DFT results

When a 2D sheet of MoWSe4 [#59] (2-layer slab) is calculated with GGA-PBE, the EA is 3.8 eV. We ran GGA-PBE on the (010) surface plane of MnP-type nickel germanide (d_slab = 3.5 Å) and found that its work function is 4.8 eV. When a neutral vacancy on the zinc sublattice (VZn) (site 1 of 2) in Zn3MgF8 [#71] (36-atom host supercell, chemical potentials taken from the elemental phases) is calculated with r2SCAN+D4 (remark: doubtful: it includes the strain energy of another functional's geometry), the formation energy E_f is 9.0 eV. We ran r²SCAN on a 2D sheet of TiHf3S8 and found that its E_f is -1.7 eV atom⁻¹.